compound, space group, functional, contrast of the reflectance between polarisations at 555 nm [points]
orthorhombic W3O8, Pbam, r2SCAN, 71
rhombohedral NbZr4Mg3N8, R-3m, r2SCAN, 15
rhombohedral SrBa4O4, R-3m, r2SCAN, 17
cubic Zr3CaN4, Pm-3m, r2SCAN, 0
cubic TiScN2, Fd-3m, r2SCAN, 0